Calculated properties

| Compound | Space group | Functional | Result |
|---|---|---|---|
| Sn2MgBaSe6 | P2_1/c, monoclinic | r²SCAN | theoretical density 5.29 g/cc; E_hull (compound itself excluded from the hull) 51 meV per atom; cohesion energy 3.54 eV atom⁻¹ |
| CoP2 | P21/c | r²SCAN | E_f -0.45 eV atom⁻¹ |
| Zn2CO3S | P2, monoclinic | r2SCAN+rVV10 | calculated electronic band gap 2.80 eV |
| AlGaMnS4 | P3m1, trigonal | r2SCAN+rVV10 | magnetic moment per atom 0.00 μ_B/atom |